DFT results

According to r²SCAN, PaPdGa4Sn (space group Pmm2, No. 25) has a ρ_calc of 8.93 g/cm³, an energy relative to competing phases of 50 meV/atom, a cohesive energy of 3.98 eV/atom and a total DOS at the Fermi energy of 0.59 per eV per atom. According to r²SCAN, DyRuSiB (space group P212121) has a ρ_calc of 8.53 g/cm³ and a total DOS at the Fermi energy of 0.185 per eV per atom. According to r2SCAN+rVV10, BaPtI (space group Pnma, No. 62) has a ρ_calc of 7.45 g/cm³, an energy relative to competing phases of 315 meV/atom, a cohesive energy of 4.43 eV/atom and a total DOS at the Fermi energy of 0.13 per eV per atom. At the r²SCAN level, WPd3 (space group R-3m) shows a ρ_calc of 13.82 g/cm³, an energy relative to competing phases of 92 meV/atom, a cohesive energy of 5.06 eV/atom and a total DOS at the Fermi energy of 1.17 per eV per atom. At the r2SCAN+rVV10 level, LiAlTeSe (space group Pna21, No. 33) shows a ρ_calc of 3.80 g/cm³, an energy relative to competing phases of 7 meV/atom and a cohesive energy of 3.67 eV/atom. According to r²SCAN, Ti5N4 (space group I4/m, No. 87) has a ρ_calc of 5.19 g/cm³, an energy relative to competing phases of 13 meV/atom, a cohesive energy of 6.54 eV/atom and a total DOS at the Fermi energy of 0.47 per eV per atom. At the r²SCAN level, Sc2AgZn (space group P4/mmm, No. 123) shows a ρ_calc of 5.70 g/cm³, an energy relative to competing phases of -1 meV/atom, a cohesive energy of 3.44 eV/atom and a total DOS at the Fermi energy of 0.65 per eV per atom. At the r²SCAN level, Rh3Si (space group I4/mcm) shows a ρ_calc of 10.49 g/cm³, an energy relative to competing phases of 45 meV/atom, a cohesive energy of 5.76 eV/atom and a total DOS at the Fermi energy of 0.80 per eV per atom. At the r²SCAN level, WFeSi (space group F-43m, No. 216) shows a ρ_calc of 10.64 g/cm³, an energy relative to competing phases of 95 meV/atom and a cohesive energy of 5.94 eV/atom. At the r²SCAN level, Ba2SnS4 (space group Pnma, No. 62) shows a ρ_calc of 4.14 g/cm³, an energy relative to competing phases of 33 meV/atom and a cohesive energy of 4.39 eV/atom. In experiments on Ba2SnS4 (α, monoclinic, P21/c), the density is 4.09 g/cm³ (directly measured density). At the r²SCAN level, Ba2YTaO6 (space group Fm-3m, No. 225) shows a ρ_calc of 7.03 g/cm³, an energy relative to competing phases of -84 meV/atom and a cohesive energy of 6.80 eV/atom. At the r²SCAN level, Cs2MgSn (space group Cmcm, No. 63) shows a ρ_calc of 3.65 g/cm³, an energy relative to competing phases of 36 meV/atom, a cohesive energy of 1.79 eV/atom and a total DOS at the Fermi energy of 0.03 per eV per atom. According to r2SCAN+rVV10, In2SiSe4 (space group I222, No. 23) has a ρ_calc of 4.73 g/cm³, an energy relative to competing phases of 99 meV/atom and a cohesive energy of 3.52 eV/atom. According to r²SCAN, OsTaO6 (space group Fm-3m, No. 225) has a ρ_calc of 7.03 g/cm³, an energy relative to competing phases of 67 meV/atom, a cohesive energy of 6.01 eV/atom and a total DOS at the Fermi energy of 0.20 per eV per atom. At the r²SCAN level, LaPaO4 (space group I41/amd, No. 141) shows a ρ_calc of 8.57 g/cm³, an energy relative to competing phases of 35 meV/atom and a cohesive energy of 7.54 eV/atom. According to r2SCAN+U, Cr2P4O13 (space group P21/c, No. 14) has a ρ_calc of 3.19 g/cm³ and an energy relative to competing phases of -2 meV/atom. At the r2SCAN+rVV10 level, Ag2CdGeTe4 (space group I-42m) shows a ρ_calc of 5.98 g/cm³, an energy relative to competing phases of 12 meV/atom and a cohesive energy of 2.88 eV/atom. At the r2SCAN+rVV10 level, RaLa3Ga4 (space group Pmmn, No. 59) shows a ρ_calc of 6.31 g/cm³, a cohesive energy of 3.90 eV/atom and a total DOS at the Fermi energy of 0.777 per eV per atom. At the PBEsol level, CaVO3 (space group R-3c, No. 167) shows a ρ_calc of 4.41 g/cm³, an energy relative to competing phases of 6 meV/atom and a total DOS at the Fermi energy of 0.34 per eV per atom. Experiment gives CaVO3 (perovskite type, Pnma) a density of 4.291 g/cm³ (X-ray cell volume). According to r²SCAN, FeNiAl2 (space group P4/mmm, No. 123) has a ρ_calc of 5.88 g/cm³, an energy relative to competing phases of 14 meV/atom, a cohesive energy of 4.60 eV/atom and a total DOS at the Fermi energy of 0.35 per eV per atom. According to r²SCAN, Ir2Sn3 (space group P63/mmc, No. 194) has a ρ_calc of 11.90 g/cm³, an energy relative to competing phases of 21 meV/atom, a cohesive energy of 5.03 eV/atom and a total DOS at the Fermi energy of 0.32 per eV per atom. At the r²SCAN level, ordered Ge0.5Si0.5 (space group I-4m2, No. 119) shows a ρ_calc of 3.91 g/cm³, an energy relative to competing phases of 10 meV/atom and a cohesive energy of 4.26 eV/atom. At the r²SCAN level, H8Si12C4O23F2 (space group P1, No. 1) shows a ρ_calc of 2.17 g/cm³, an energy relative to competing phases of 18 meV/atom and a cohesive energy of 5.85 eV/atom. At the r²SCAN level, SrY3GaS3 (space group Pm-3m, No. 221) shows a ρ_calc of 4.54 g/cm³, an energy relative to competing phases of 27 meV/atom, a cohesive energy of 5.17 eV/atom and a total DOS at the Fermi energy of 0.09 per eV per atom. According to r2SCAN+rVV10, Hg6SiAs2Te2F6 (space group P3m1, No. 156) has a ρ_calc of 6.96 g/cm³, an energy relative to competing phases of -7 meV/atom and a cohesive energy of 2.94 eV/atom. At the r2SCAN+rVV10 level, Ba11Bi4Te5 (space group Cc, No. 9) shows a ρ_calc of 5.77 g/cm³, an energy relative to competing phases of 58 meV/atom and a cohesive energy of 3.98 eV/atom. According to r²SCAN, Th2Co2In (space group P4/mbm, No. 127) has a ρ_calc of 10.58 g/cm³, a cohesive energy of 5.02 eV/atom and a total DOS at the Fermi energy of 0.693 per eV per atom. At the r²SCAN level, KSr2NF2 (space group P-3m1, No. 164) shows a ρ_calc of 3.91 g/cm³, an energy relative to competing phases of 6 meV/atom and a cohesive energy of 4.19 eV/atom. According to r²SCAN, Ti2NiPd5 (space group Cmcm, No. 63) has a ρ_calc of 10.00 g/cm³, an energy relative to competing phases of 33 meV/atom, a cohesive energy of 4.91 eV/atom and a total DOS at the Fermi energy of 0.26 per eV per atom. At the PBE0 level, Li2Ca11Mg21Pd2O36 (space group Cm, No. 8) shows a ρ_calc of 3.79 g/cm³ and an energy relative to competing phases of 95 meV/atom. According to r²SCAN, Zr9C3As4N3 (space group R3m, No. 160) has a ρ_calc of 6.92 g/cm³, an energy relative to competing phases of 175 meV/atom, a cohesive energy of 6.50 eV/atom and a total DOS at the Fermi energy of 0.41 per eV per atom. According to r2SCAN0, Ba26YPO26 (space group Fm-3m, No. 225) has a ρ_calc of 6.00 g/cm³ and an energy relative to competing phases of 39 meV/atom.